DFT results

1. clean m-HfO2(001), surface Hf atom (bonded to 6 O; 0.9 Å below the adsorbate-free surface's top heavy atom) beside intact adsorbed hexafluorobutadiene, coverage 0.95 per nm²: r²SCAN ΔSCF on r²SCAN+rVV10 geometries (remark: its lab check passed, but had no case like this; the surface is metastable, as it has a lower form; its calibration, in a metal, may not carry over; at best metastable, as a reacted form is lower; a bond of the surface opens; less sure for a transition metal in a compound) EB(Hf 4f7/2) (adsorbate-free surface E_vac = 0, calibrated to one experimental line) 22.14 eV